B2 AlRu, (110)-oriented surface, 8.4 Å slab by LDA -> DOS within ~0.2 eV of EF 0.848 states/eV per atom
ZrSi2 (Cmcm) by LDA -> DOS within ~0.2 eV of EF 0.231 states/eV per atom